r2SCAN+rVV10 gives TlHCl$_{4}$ [C2/c] an electron mass (at 4° from [101]) of 0.55 m_e, an electron mass (at 3° from [10−1]) of 1.2 m_e and an electron mass (along b) of 1.5 m_e.